First-principles data

Task: estimate the optB88-vdW//rev-vdW-DF2 result for H2O(ads) → OH(ads) + H(ads) on MoSi2(112) (tetragonal, Si termination, O precoverage 7.3 nm⁻²) (1.24 nm² cell) (remark: the same calculation in rev-vdW-DF2 missed its lab check on clean surfaces' barriers; the surface itself rearranges; the layer rearranges into a lower form than its reference; the layer has a lower arrangement that the search missed; the barrier may be too high, as the path starts above the reactants' lowest state; counts from the reactant's rearranged layer; the top may be too high, as its layer is in a higher form than the reactant's; may include a further rebuilding of the surface).
Answer: intrinsic activation energy of the surface step, from the adsorbed reactant 0.77 eV and reverse activation energy relative to the separately adsorbed products 2.02 eV

Task: estimate the rev-vdW-DF2//r²SCAN+rVV10 result for the reaction NH3(g) → NH2* + H* (dissociative adsorption) at the two atoms of one dimer (bare Si and bare Si) on 2×1-reconstructed clean Si(001) (2.36 nm² cell) (remark: not checked against measurements).
Answer: ΔE_ads before reaction (negative if bound) -1.48 eV and energy of reaction, from isolated reactants to product -2.10 eV

Q: What does r²SCAN+rVV10//rev-vdW-DF2 give for CH3O* on Co/Si-terminated CoSi(100) (1.17 nm² cell) (remark: not checked against measurements; the surface itself rearranges; the energy of spin polarization is rev-vdW-DF2's; the slab's lower magnetic state isn't used)?
A: The E_f/adsorbate (mean) at 6.8 per nm², gas references CH4, H2O and H2 is 0.35 eV.

Q: What does DFT (r2SCAN) give for a Zn atom (bonded to 3 O; to 4 O without the defect; 2.54 Å from the defect) at interstitial H (charge -1; as a hydroxyl; nearest metals Ga at 2.4 Å, In at 2.5 Å, Zn at 2.5 Å, In at 2.8 Å and In at 2.8 Å) in a-InGaZnO4 cooled at a rate of 270 × 10¹² K/s (remark: such values missed their lab check; a learned potential made the glass; metals trap two of the electrons, and in HSE06 such forms are almost never as stable as charge +1; includes a lasting rearrangement of the glass)?
A: The C_Q (e²qQ/h) of ⁶⁷Zn is 11.5 MHz and the EFG tensor asymmetry is 0.87.

Q: What does LAK on r²SCAN geometries give for In2O3 (Ia-3) with Mo on 6.25% of the In sites (1.9×10²¹ cm⁻³) (periodic array of neutral dopants, site beside 6 O, at the undoped r2SCAN lattice, site symmetry -3, no spin-orbit coupling) (remark: not checked against measurements; another form is close in energy, and other methods may prefer it; dopant states pin the Fermi level, so the carrier count is an estimate)?
A: The spin magnetic moment per dopant atom is 2.96 Bohr magnetons, the atom-resolved magnetic moment M(Mo) is 2.46 Bohr magnetons and the spin moment on the atoms adjacent to Mo is 0.07 Bohr magnetons.

Task: estimate the HISS result for a hydrogen–zirconium defect pair (H_i–Zr_Hf) in monoclinic hafnium oxide in P21/c, No. 14 (net spin 1 μB at charge 0 and 0 μB at charge -1, in a metastable form at charge 0) (remark: one charge is never the lowest (negative U); such values missed their lab check).
Answer: vertical emission energy for radiative capture of an electron by the defect in charge state 0 1.18 eV and vertical photoionization energy for electron emission from charge state -1 5.20 eV

Task: estimate the transition-state theory on rev-vdW-DF2//r²SCAN+rVV10 result for the etch step (*O)3SiF + HF(g) → (*O)2SiF2 + *OH (HF breaking the Si-O back bond) on α-cristobalite SiO2(101) with a single-silanol density of 4.9 × 10^14 cm⁻² (1.63 nm² cell) (remark: r2SCAN+rVV10 missed its lab check on barriers).
Answer: common logarithm of the reaction frequency per free site in s⁻¹ at 25 °C, gas supplied at 1 Torr -12.0, common logarithm of the reaction frequency per free site in s⁻¹ at 250 °C, gas supplied at 1 Torr -5.8, common logarithm of the reaction frequency per free site in s⁻¹ at 600 °C, gas supplied at 1 Torr -2.4, base-10 logarithm of the forward rate constant in s⁻¹ at 25 °C, with the adsorbed state as the initial state -11.8, base-10 logarithm of the forward rate constant in s⁻¹ at 250 °C, with the adsorbed state as the initial state -1.5 and base-10 logarithm of the forward rate constant in s⁻¹ at 600 °C, with the adsorbed state as the initial state 4.0

Q: What does r²SCAN+rVV10//rev-vdW-DF2 give for cleavage of chlorine from surface-bound Al(CH3)BrCl, with Al(CH3)Br and Cl both staying adsorbed, on Al3Ti(110) terminated by aluminum (remark: this method puts whole depositions too far uphill)?
A: The reaction energy relative to isolated adsorbed species, without coadsorbate interactions is 0.21 eV.

Q: What does optB88-vdW//rev-vdW-DF2 give for cyclo[CH(O)CHCHCHCH]* → cyclo[CCHCH(O)CHCH]* + H* on Mo(321) (remark: not checked against measurements)?
A: The reaction energy relative to isolated adsorbed species, without coadsorbate interactions is -0.08 eV.

Task: estimate the rev-vdW-DF2//r²SCAN+rVV10 result for the reaction Hf(OiPr)4 → C12H27HfO4* + H* (by C-H scission; Hf(OiPr)4 = tetraisopropoxohafnium) at a full inhibitor layer of butanethiol (bound by BuSH → C4H9S* + ½ H2; 5.7 per nm²), less one molecule per cell, on pristine Ru(0001) (1.57 nm² cell) (remark: not checked against measurements).
Answer: energy change of reaction from isolated reactants to adsorbed products 0.15 eV

Task: estimate the optB86b-vdW on r²SCAN geometries result for vacancy-mediated tungsten diffusion in V2N (divanadium nitride) in P-31m, No. 162 (on V's site, paired with a vacancy of V) (remark: not checked against measurements; a lower path may be missing; activation energies built on it missed their lab check).
Answer: migration barrier in all three dimensions 3.28 eV and maximum saddle-point energy of the dopant-moving jumps, with the lowest dopant–vacancy pair as zero 2.92 eV

Task: estimate the LDA on r²SCAN+rVV10 geometries result for a zero-bias MIM junction of FE Hf0.5Zr0.5O2(111) (Pca2_1) with Ru(0001) on both sides (6 cation planes thick, ordered alloy, hcp Ru strained to fit the film, abrupt single-domain model, polarization counted from cubic fluorite, with 1 O removed for each outermost cation at its top interface, polarized toward the top interface) (remark: not checked against measurements).
Answer: Δ(E_CBM − E_F) at the top interface relative to the stoichiometric termination -0.51 eV

Task: estimate the r²SCAN on r²SCAN+rVV10 geometries result for a surface Al atom (bonded to 6 Ni and 4 Al, and to N of the adsorbate; 0.1 Å above the adsorbate-free surface's top heavy atom) beside intact adsorbed N2O on clean NiAl(110) (coverage 1.08 per nm²) (remark: at best metastable, as a reacted form is lower).
Answer: ground-state QTAIM charge of Al 1.85 e and Q_Bader of Al (final state, incl. core-hole charge) 0.58 e

Task: estimate the ωB97M-V//ωB97X-D3(BJ) result for the gas-phase dissociation MoOCl(OiPr) → MoOCl + OiPr (remark: not checked against measurements).
Answer: ΔE_diss(0 K) 4.19 eV

Q: What does harmonic transition-state theory on r²SCAN+rVV10//rev-vdW-DF2 give for the elementary step H2O* → OH* + H* on CO-covered Rh(111) with 9.9 preadsorbed CO per nm² (1.01 nm² cell) (remark: the same calculation in rev-vdW-DF2 missed its lab check on clean surfaces' barriers; the slab's lower magnetic state isn't used)?
A: The log10 of the forward rate coefficient in s⁻¹ at 200 °C is -1.7, the log10 of the forward rate coefficient in s⁻¹ at 300 °C is 0.9, the log10 of the forward rate coefficient in s⁻¹ at 400 °C is 2.7, the log10 of the site-normalized backward rate constant in s⁻¹ at unit coverages, 300 °C is 5.3 and the log10 of the probability of reaction per impinging gas molecule at 300 °C, provided the layer does not block it is -6.9.

Task: estimate the DFT (PBEsol) result for adsorbed atomic N on the (111) surface of Cu in Fm-3m (unreconstructed, with the A step (close-packed, with a square microfacet), on the vicinal (557) surface with terraces 12.4 Å wide, one N per 7.6 Å of step, with N at the step, in an hcp hollow, bonded to 2 Cu of the terrace and 1 Cu of the step's foot) (remark: not checked against measurements; on a coarse k-mesh; may be a saddle).
Answer: relative energy (lowest-energy step site set to zero) 0.77 eV

Q: What does DD-PBE0 on HSE06 geometries give for Y on Si's site in 4H-SiC in P63mc (4H polytype, charge 0, spin 1/2, on the quasi-cubic site of Si, about Cs symmetry, nucleus: Si with 4 C at 1.86 to 1.91 Å, 1.88 Å from the atom with the most spin, mean of 3 alike) (remark: the isotropic part lacks core polarization)?
A: The isotropic ²⁹Si hyperfine parameter A_iso is 21.6 MHz and the anisotropic HF interaction constant b for ²⁹Si (defined by A∥ = a + 2b) is 0.46 MHz.

Task: estimate the ωB97M-V//r²SCAN+rVV10 result for the reaction C6H6N* + H* → aniline at a full inhibitor layer of aniline (bound by aniline + OH* → C6H6N* + H2O; 4.5 per nm²) on amorphous Al2O3 with 7.2 OH/nm² (1.11 nm² cell) (remark: r2SCAN+rVV10 missed its lab check on layers' densities and losses; one patch of a glass that a learned potential made; the slab has a lower form).
Answer: activation barrier 0.24 eV, reaction energy with products adsorbed -0.64 eV, E_rxn, separated final state 1.23 eV and E_des of the gaseous product 1.86 eV

Q: What does DFT (r2SCAN) give for a Zn atom (bonded to 4 O; 2.46 Å from the defect) at an O vacancy holding one H (charge +1; as H on metal; the missing O was bonded to 2 In and 2 Zn; nearest metals In at 1.9 Å, Zn at 2.5 Å, In at 2.6 Å, Zn at 3.0 Å and Zn at 3.4 Å) in non-crystalline In–Ga–Zn oxide with [In]:[Ga]:[Zn] = 1:1:2 (remark: such values missed their lab check; a learned potential made the glass)?
A: The C_Q (e²qQ/h) of ⁶⁷Zn is 27.4 MHz and the EFG tensor asymmetry is 0.49.

Q: What does ωB97M-V/SMD//B3LYP-D4 give for Si–O bond cleavage in Si(OH)3-OSi(OH)3 (a cluster model of SiO2) by F⁻ in aqueous solution (6 further explicit waters, etchant at 1 mol/L, associative path) (remark: this method missed its lab check)?
A: The ΔE_el(separated reactants → reactant complex) is -100.3 kJ/mol, the ΔE_elec of TS1 (Si-F formation) vs. separated reactants is -65.9 kJ/mol, the electronic energy change on forming the intermediate adduct from the isolated reactants is -73.1 kJ/mol, the electronic energy change from the isolated reactants to transition state 2 (Si-O bond dissociation) is -42.8 kJ/mol and the ΔE_elec of the product complex vs. separated reactants is -66.2 kJ/mol.

Task: estimate the hybrid DFT (HSE06) result for interstitial Ru in Cu2O in Pn-3m (remark: a lower state may be missing; the guest may have taken a host atom's site; spin-orbit coupling matters here, and is left out; less sure for a partly filled d or f shell; this method missed its lab check).
Answer: (1+/0) level relative to the valence band maximum 0.99 eV and (1+/0) level's depth below the conduction band minimum 1.04 eV

Task: estimate the PBE0-D3(BJ)/SMD//B3LYP-D4 with no outer waters result for the aqueous conversion of [Ce(OH)(H2O)7]³⁺ (dodecahedral, singlet) to [Ce(OH)(H2O)8]³⁺ (tricapped trigonal prismatic, singlet) (balanced by liquid water) (remark: not checked against measurements).
Answer: standard Gibbs free energy change at 25 °C 18.5 kJ/mol

Q: What does ωB97M-V//PBE0-D3(BJ) give for the gas-phase reaction TiMe4 + H2O → TiMe3(OH) + CH4 (remark: not checked against measurements)?
A: The ΔH_298K for the reaction is -178.0 kJ/mol, the G(products) − G(reactants) at 298 K and 1 bar is -182 kJ/mol, the G(products) − G(reactants) at 500 K and 1 bar is -185 kJ/mol and the G(products) − G(reactants) at 700 K and 1 bar is -187 kJ/mol.

Task: estimate the HSE06 on r²SCAN+rVV10 geometries result for wurtzite AlN with 16.7% Be and 16.7% Hf on the cation sublattice (stress-free, one quasi-random Al32Be8Hf8N48 cell, uniform polarization reversal through the layered hexagonal structure) (remark: not checked against measurements).
Answer: ΔE_sw (switching barrier) 160.5 meV per formula unit

Task: estimate the RPBE ΔSCF on r²SCAN+rVV10 geometries result for a C atom (bonded to 3 H and N; C-N 1.45 Å) of gaseous N,N'-dimethyl-2,4-pentanediimine (enamine) (Hnacnac) (isolated molecule).
Answer: vacuum-referenced C 1s core-level binding energy calibrated against one experimental peak 290.58 eV and C 1s binding energy shift relative to C bonded to 4 H in gas-phase CH4 -0.26 eV

Task: estimate the HSE06 on r²SCAN geometries result for a Ga atom (neighbours O at 1.84, 1.87 and 1.91 Å; H at 1.57 Å; nearest metal Ga at 2.98 Å; 1.57 Å from the defect) at interstitial H (charge -1; as H on metal; nearest metals Ga at 1.6 Å, In at 2.4 Å, Zn at 2.9 Å, Ga at 2.9 Å and Ga at 3.0 Å) in non-crystalline In–Ga–Zn oxide with [In]:[Ga]:[Zn] = 1:3:6 (remark: such values missed their lab check; a learned potential made the glass; usually not the lowest form at this charge).
Answer: NQCC C_Q for Ga-71 20.0 MHz and EFG tensor asymmetry 0.72

Task: estimate the HSE06//r²SCAN+rVV10 result for the reaction HF(g) → HF(surface, split or whole) on restructured amorphous Si3N4 surface bearing NH2 and NH following uptake of 0.9 HF per nm² (1.16 nm² cell) (remark: not checked against measurements; a rebuilt layer, which a real surface needn't reach; its edge-sharing tetrahedra may be unusually reactive; one patch of a glass that a learned potential made).
Answer: mean reaction energy between zero coverage and this coverage -2.61 eV

Q: What does transition-state theory with Eckart tunneling on ωB97M-V//ωB97X-D3(BJ) give for the gas-phase reaction CH3CH2SH + Si(OCH3)(OSiH3)3 → CH3OH + Si(OSiH3)3(SCH2CH3) (second reactant: a molecular model of a methoxy group; surface modeled: silica) (remark: not checked against measurements)?
A: The log10 of the high-pressure-limit rate constant (cm³ molecule⁻¹ s⁻¹) at 100 °C is -34.8, the log10 of the high-pressure-limit rate constant (cm³ molecule⁻¹ s⁻¹) at 200 °C is -31.0, the log10 of the high-pressure-limit rate constant (cm³ molecule⁻¹ s⁻¹) at 300 °C is -28.5 and the log10 of the high-pressure-limit rate constant (cm³ molecule⁻¹ s⁻¹) at 400 °C is -26.7.

Task: estimate the r²SCAN with semicore states result for an In atom (bonded to 5 O at 2.09 to 2.16 Å) in amorphous-phase In2O3 (defect-free, quenched sample 4) (remark: such values missed their lab check, which had only other elements; a learned potential made the glass).
Answer: C_Q(¹¹⁵In) 243 MHz

Task: estimate the harmonic transition-state theory on r²SCAN+rVV10//rev-vdW-DF2 result for decomposition of surface-bound CH3NCH to CH2NCH* and H* on Ru/Si-terminated CsCl-type RuSi (110) (remark: the same calculation in rev-vdW-DF2 missed its lab check on barriers).
Answer: log10 of the forward rate coefficient in s⁻¹ at 200 °C 0.6, log10 of the forward rate coefficient in s⁻¹ at 300 °C 2.5, log10 of the forward rate coefficient in s⁻¹ at 400 °C 3.9 and log10 of the site-normalized backward rate constant in s⁻¹ at unit coverages, 300 °C 7.4

Q: What does DFT (r2SCAN) give for the 180° domain wall on (21-30) in wurtzite AlN (an IDB* with a kink every 2½ cells, whose step moves those kinks, at -3% biaxial strain across the polar axis) (remark: not checked against measurements)?
A: The domain wall energy is 318.5 mJ/m², the activation energy per unit area for moving the entire domain wall one step is 273.3 mJ/m² and the polarization change across the domain wall is 298.6 μC cm⁻².

Q: What does HSE06 + Boltzmann transport with a constant mean free path give for high-pressure monoclinic niobium trisulfide (r2SCAN structure, axes b < a < c) (remark: the same calculation in r2SCAN missed its lab check; without dispersion, so weakly bound layers or chains may lie too far apart; so anisotropic that a polycrystal's value can lie far from the mean; numerically unsure, as it hardly conducts in one direction)?
A: The apparent charge-carrier density from the modulus of the mean Hall constant at 295 K is 0.159 ×10²² cm⁻³.